the gas-phase reaction Si(CH3)2(N(CH3)2)2 + SiCl(OSiH3)3 → SiCl(CH3)2(N(CH3)2) + Si(OSiH3)3(N(CH3)2), second reactant: a molecular model of a chloride; surface modeled: silica by transition-state theory with Eckart tunneling on r²SCAN-D4//ωB97X-D3(BJ) (remark: not checked against measurements; part of the path wasn't followed, so the barrier may be higher) → decadic logarithm of the reaction rate constant in cm³ per molecule per second at 100 °C in the high-pressure limit -32.2, decadic logarithm of the reaction rate constant in cm³ per molecule per second at 200 °C in the high-pressure limit -29.2, decadic logarithm of the reaction rate constant in cm³ per molecule per second at 300 °C in the high-pressure limit -27.3, decadic logarithm of the reaction rate constant in cm³ per molecule per second at 400 °C in the high-pressure limit -25.8
gas-phase reaction HfCpCl3 + cyclo[OSiH2OSiH2] → Hf(OSiH2OSiH2(cyclo[CHCHCHCHCH]))Cl3, second reactant: a molecular model of a siloxane ring of two Si; surface modeled: silica by transition-state theory with Eckart tunneling on PBE0-D3(BJ)//ωB97X-D3(BJ) (remark: not checked against measurements) → decadic logarithm of the reaction rate constant in cm³ per molecule per second at 100 °C in the high-pressure limit -24.4, decadic logarithm of the reaction rate constant in cm³ per molecule per second at 200 °C in the high-pressure limit -22.5, decadic logarithm of the reaction rate constant in cm³ per molecule per second at 300 °C in the high-pressure limit -21.2, decadic logarithm of the reaction rate constant in cm³ per molecule per second at 400 °C in the high-pressure limit -20.3
gas-phase reaction MoOF4 + cyclo[OSiH2OSiH2] → MoO(OSiH2OSiH2F)F3, second reactant: a molecular model of a siloxane ring of two Si; surface modeled: silica by transition-state theory with Eckart tunneling on PBE0-D3(BJ)//ωB97X-D3(BJ) (remark: not checked against measurements; overstated, as the saddle lies below the reactants) → decadic logarithm of the reaction rate constant in cm³ per molecule per second at 100 °C in the high-pressure limit -11.5, decadic logarithm of the reaction rate constant in cm³ per molecule per second at 200 °C in the high-pressure limit -12.1, decadic logarithm of the reaction rate constant in cm³ per molecule per second at 300 °C in the high-pressure limit -12.5, decadic logarithm of the reaction rate constant in cm³ per molecule per second at 400 °C in the high-pressure limit -12.7
reaction of WCl6 with HI to form WCl5I and HCl in the gas phase by transition-state theory with Eckart tunneling on PBE0-D3(BJ)//ωB97X-D3(BJ) (remark: the same calculation in ωB97M-V missed its lab check on rates) → decadic logarithm of the reaction rate constant in cm³ per molecule per second at 100 °C in the high-pressure limit -28.9, decadic logarithm of the reaction rate constant in cm³ per molecule per second at 200 °C in the high-pressure limit -25.4, decadic logarithm of the reaction rate constant in cm³ per molecule per second at 300 °C in the high-pressure limit -23.0, decadic logarithm of the reaction rate constant in cm³ per molecule per second at 400 °C in the high-pressure limit -21.3